First-principles data

CoCu2Ni (#160), (11-20) surface, 5.0 Å thick film
functional: r2SCAN
D(E) averaged from about 0.2 eV below to about 0.2 eV above EF: 0.678 states/eV per atom
spin polarization P close to the Fermi level: -42.36 %
highest spin magnetic moment among all atomic sites: 2.103 Bohr magnetons

Ag2AlAu5 (#55), (100) surface, 14.0 Å thick film
functional: MGGAC
remark: doubtful
D(E) averaged from about 0.2 eV below to about 0.2 eV above EF: 0.228 states/eV per atom

Ni4Rh (#87), (100) surface, 8.4 Å thick film
functional: r2SCAN+rVV10
D(E) averaged from about 0.2 eV below to about 0.2 eV above EF: 1.081 states/eV per atom
spin polarization P close to the Fermi level: -71.51 %
highest spin magnetic moment among all atomic sites: 0.974 Bohr magnetons

BaAg3Sn (I4mm)
functional: r2SCAN
D(E) averaged from about 0.2 eV below to about 0.2 eV above EF: 0.395 states/eV per atom

C2NZr6 (#136), (100) surface, 10.8 Å thick film
functional: r2SCAN
D(E) averaged from about 0.2 eV below to about 0.2 eV above EF: 0.623 states/eV per atom

MoSe4Ti (#8)
functional: LDA
D(E) averaged from about 0.2 eV below to about 0.2 eV above EF: 0.632 states/eV per atom
Voigt–Reuss–Hill shear modulus: 29.87 GPa
VRH Young's modulus: 75.80 GPa
isotropic Poisson ratio (VRH): 0.269

Au4Ti3 (#139)
functional: PBEsol
D(E) averaged from about 0.2 eV below to about 0.2 eV above EF: 0.649 states/eV per atom
spin polarization P close to the Fermi level: 14.31 %
Voigt–Reuss–Hill shear modulus: 60.51 GPa
VRH Young's modulus: 162.1 GPa
single-crystal elastic constant C11: 197.4 GPa
single-crystal elastic constant C12: 165.2 GPa

FeNi5 (#47), (110) surface, 4.0 Å thick film
functional: PBEsol
D(E) averaged from about 0.2 eV below to about 0.2 eV above EF: 1.422 states/eV per atom
spin polarization P close to the Fermi level: -68.88 %
highest spin magnetic moment among all atomic sites: 2.846 Bohr magnetons

Mg4In5Ga, (001) film, about 14 Å thick (on the ordered crystal's own axes), with Pb for the outermost In
functional: PBEsol
D(E) averaged from about 0.2 eV below to about 0.2 eV above EF: 0.450 states/eV per atom

CuRhTi (#107), (110) surface, 8.9 Å thick film
functional: r2SCAN
D(E) averaged from about 0.2 eV below to about 0.2 eV above EF: 0.790 states/eV per atom

AuNiPd2 (#123), (110) surface, 3.9 Å thick film
functional: HSE12
remark: doubtful: the cells may be in different spin or electronic states, so their differences needn't come from the stated change
D(E) averaged from about 0.2 eV below to about 0.2 eV above EF: 0.265 states/eV per atom
spin polarization P close to the Fermi level: -3.07 %

Ag2S3Sb (#44)
functional: r2SCAN+SOC
remark: doubtful: the cell's symmetry or starting geometry may have kept it from a lower structure
D(E) averaged from about 0.2 eV below to about 0.2 eV above EF: 0.215 states/eV per atom

CoIr2Ni, thin (100)-oriented layer, t ≈ 7 Å, outermost Co atoms replaced with Fe
functional: r2SCAN
remark: doubtful
D(E) averaged from about 0.2 eV below to about 0.2 eV above EF: 1.011 states/eV per atom
spin polarization P close to the Fermi level: -23.57 %

BMg (#166), (11-20) surface, 6.2 Å thick film
functional: vdW-DF3-opt1
remark: doubtful
D(E) averaged from about 0.2 eV below to about 0.2 eV above EF: 0.348 states/eV per atom

GaIrV (#189), (10-10) surface, 12.4 Å thick film
functional: PBEsol
D(E) averaged from about 0.2 eV below to about 0.2 eV above EF: 0.856 states/eV per atom

AlSr, thin (10-10)-oriented layer, thickness t ≈ 12 Å
functional: TM
D(E) averaged from about 0.2 eV below to about 0.2 eV above EF: 0.911 states/eV per atom

CoPdP (P4/nmm), (100) surface, 7.1 Å film
functional: optB88-vdW
remark: doubtful
D(E) averaged from about 0.2 eV below to about 0.2 eV above EF: 0.567 states/eV per atom

Ti3W2Zn, thin (110)-oriented layer, t ≈ 9 Å, outermost Ti atoms replaced with V
functional: PBEsol
D(E) averaged from about 0.2 eV below to about 0.2 eV above EF: 1.133 states/eV per atom
spin polarization P close to the Fermi level: -9.31 %

Fe4Ni5 (#139), (100) surface, 7.5 Å thick film
functional: HSE06
D(E) averaged from about 0.2 eV below to about 0.2 eV above EF: 0.247 states/eV per atom
spin polarization P close to the Fermi level: 0.22 %
highest spin magnetic moment among all atomic sites: 3.285 Bohr magnetons

Ga4ScTi2 (#139), (101) surface, 4.2 Å thick film
functional: HSE06
D(E) averaged from about 0.2 eV below to about 0.2 eV above EF: 0.852 states/eV per atom

Al5CoIr4 (#123)
functional: r2SCAN
D(E) averaged from about 0.2 eV below to about 0.2 eV above EF: 0.167 states/eV per atom
spin polarization P close to the Fermi level: 39.37 %
highest spin magnetic moment among all atomic sites: 0.794 Bohr magnetons

NZr2 (#164), (10-10) surface, 8.5 Å thick film
functional: HSE06
D(E) averaged from about 0.2 eV below to about 0.2 eV above EF: 0.893 states/eV per atom

Pt5Ti4Zn (#123), (101) surface, 11.1 Å thick film
functional: PBEsol
D(E) averaged from about 0.2 eV below to about 0.2 eV above EF: 0.869 states/eV per atom

Rh5Si3 (#55), (010) surface, 5.1 Å thick film
functional: OFR2
D(E) averaged from about 0.2 eV below to about 0.2 eV above EF: 0.672 states/eV per atom

CNTa2 (#156), (11-20) surface, 6.5 Å thick film
functional: LDA
D(E) averaged from about 0.2 eV below to about 0.2 eV above EF: 0.451 states/eV per atom

ScTe (#129), (110) surface, 11.3 Å thick film
functional: r2SCAN
D(E) averaged from about 0.2 eV below to about 0.2 eV above EF: 0.689 states/eV per atom

Ru6Si5Ti (#65), (010) surface, 18.7 Å thick film
functional: vdW-DF3-opt1
D(E) averaged from about 0.2 eV below to about 0.2 eV above EF: 0.292 states/eV per atom

AgCu2La8 (#12), (110) surface, 14.8 Å thick film
functional: PBEsol
D(E) averaged from about 0.2 eV below to about 0.2 eV above EF: 1.198 states/eV per atom

MnVSb2O8 (Cmmm), (010) surface, 9.8 Å film
functional: r2SCAN
D(E) averaged from about 0.2 eV below to about 0.2 eV above EF: 0.186 states/eV per atom
spin polarization P close to the Fermi level: 99.87 %
highest spin magnetic moment among all atomic sites: 3.691 Bohr magnetons

InNb3 (#123), (110) surface, 9.6 Å thick film
functional: r2SCAN
remark: doubtful
D(E) averaged from about 0.2 eV below to about 0.2 eV above EF: 0.919 states/eV per atom

AsNbNi, thin (100)-oriented layer, thickness t ≈ 9 Å
functional: HISS+SOC
D(E) averaged from about 0.2 eV below to about 0.2 eV above EF: 0.396 states/eV per atom

Mn5NbV4 (#123), (101) surface, 5.6 Å thick film
functional: r2SCAN+rVV10
D(E) averaged from about 0.2 eV below to about 0.2 eV above EF: 0.841 states/eV per atom